First-principles data

When cubic PtAsP in P2₁3 is calculated with r²SCAN, the splitting of the top two valence bands is 0.55 eV. We ran r2SCAN+rVV10 on CsCdAsCl6 in P312 and found that its splitting of the top two valence bands is 0.64 eV. We ran r²SCAN on α-Sm₂S₃ and found that its splitting of the top two valence bands is 0.00 eV. We ran r²SCAN on cubic SnUK₂O₆ in Fm3̄m and found that its splitting of the top two valence bands is 0.00 eV. When P2O5 in P41212 is calculated with r²SCAN, the splitting of the top two valence bands is 0.01 eV. When triclinic C₁₇H₁₇BrClNO₃ in P1̄ is calculated with r2SCAN+rVV10, the splitting of the top two valence bands is 0.15 eV. When orthorhombic YBa₄SbO₈ in Cmmm is calculated with r²SCAN, the splitting of the top two valence bands is 0.19 eV. When monoclinic In₄Bi₂S₉ in P2₁/m is calculated with r2SCAN+rVV10, the splitting of the top two valence bands is 0.00 eV. When monoclinic C₁₃H₁₂F₂N₂O₄ in Pc is calculated with r2SCAN+rVV10, the splitting of the top two valence bands is 0.00 eV. We ran r²SCAN on BaBeAsH in P4/nmm and found that its splitting of the top two valence bands is 0.00 eV. When rhombohedral GaInMgO₄ in R3m is calculated with r²SCAN, the splitting of the top two valence bands is 0.00 eV. When monoclinic ZrPm₂Cs₂S₆ in C2/m is calculated with r2SCAN+rVV10, the splitting of the top two valence bands is 0.00 eV.